Computed values

alpha-Al2O3, N_{O}–Cu_{i} pair, charge +1, spin 1/2, about C1 symmetry, nucleus: O with 4 Al at 1.89 to 2.06 Å and 1 Cu at 2.03 Å, 2.03 Å from the atom with the most spin by DD-PBE0 on HSE06 geometries → ¹⁷O isotropic hyperfine coupling constant -20.9 MHz, ¹⁷O anisotropic hfi parameter (A∥ − a)/2 -7.22 MHz, ¹⁷O quadrupole coupling constant 1.79 MHz, net spin within the atom's Voronoi cell 0.034 electrons
monoclinic HfO2, point defect Os_{Hf}, charge -1, spin 1/2, about C1 symmetry, nucleus: O with 1 Os at 2.01 Å and 2 Hf at 2.01 to 2.12 Å, 2.01 Å from the atom with the most spin by HSE06 → ¹⁷O isotropic hyperfine coupling constant -1.81 MHz, ¹⁷O anisotropic hfi parameter (A∥ − a)/2 -6.01 MHz, ¹⁷O quadrupole coupling constant -3.46 MHz, EFG asymmetry parameter η 0.56, net spin within the atom's Voronoi cell 0.041 electrons, atomic p spin population ρp (PAW sphere) 0.017 electrons